Calculated properties

Ta2C (space group P-3m1), dissolved V, rich limits set by the pure elements or spontaneous vacancies, ignoring other compounds / r2SCAN (remark: this method missed its lab check) / equilibrium Ea for Ta-vacancy-assisted diffusion from the ground-state site, Ta-rich 8.64 eV / C-rich equilibrium activation enthalpy of diffusion via V_Ta, with its most stable site as the zero of energy 7.54 eV